DFT results

An In atom (neighbours O at 2.05, 2.12, 2.16 and 2.24 Å; nearest metal Ga at 2.98 Å; 1.83 Å from the defect) with the most spin in its sphere at an O vacancy (charge +1; the missing O was bonded to 3 In; nearest metals In at 1.8 Å, In at 2.0 Å, In at 2.2 Å, Zn at 3.2 Å and Zn at 3.4 Å) in a-InGaZnO4 at a low density of 4.75 g/cm³ was studied in LAK on r2SCAN geometries (remark: not checked against measurements; a learned potential made the glass; the isotropic part lacks core polarization; this form is never the stable one in HSE06), where its ¹¹⁵In Fermi contact hyperfine coupling equals 2304 MHz, its ¹¹⁵In A-tensor principal value (smallest by absolute value) equals 2218 MHz, its intermediate-magnitude principal value of the ¹¹⁵In hyperfine tensor equals 2221 MHz and its ¹¹⁵In hyperfine coupling tensor principal component (largest in magnitude) equals 2474 MHz.

Within PBE0-D3(BJ)//ωB97X-D3(BJ), gaseous Co(SiH3)(CO) (name: carbonyl(silyl)cobalt) (remark: not checked against measurements; the double hybrid and the other functionals disagree) is found to have an anion vertical electron detachment energy (VEDE) of 1.68 eV.

An N atom (in C8H23HfN4; bonded to 2 C and Hf; one of 2 alike) of the adsorbed product of the step O-Hf(NEtMe)3* + Me2NNH2 → O-Hf(NEtMe)2(NHNMe2)* + HNEtMe (earlier: Hf(NEtMe)4 binds at O-H and loses NEtMe as HNEtMe) on SiO2(101) (α-cristobalite, single SiOH: 4.9 nm⁻²) (coverage 0.61 × 10¹⁴ cm⁻²) was studied in PBEsol ΔSCF on r2SCAN+rVV10 geometries (remark: not checked against measurements; the product may have lower forms), where its N 1s core-level shift relative to N bonded to 2 C and one Hf in gas-phase Hf(NEtMe)4 equals -0.16 eV.

Within ωB97M-V/SMD//B3LYP-D4, the aqueous oxidation of the Si-H bond of Si(SiH3)(OH)2-H (a cluster model of silicon) by peracetic acid (3 further explicit waters, etchant at 1 mol/L, multistep oxidation) (remark: this method missed its lab check) is found to have a gas-phase electronic energy term in the Gibbs free energy barrier ΔG‡ at 25 °C of 44.1 kJ mol⁻¹, an implicit-solvent correction to the activation free energy at 25 °C of -2.9 kJ mol⁻¹, a zero-point component ΔE_ZPE of the Gibbs activation energy at 25 °C of 5.3 kJ mol⁻¹, a thermal contribution to the activation enthalpy (excluding zero-point energy) at 25 °C of -2.7 kJ mol⁻¹ and an entropic contribution (−TΔS‡) to the Gibbs free energy of activation at 25 °C of 59.3 kJ mol⁻¹.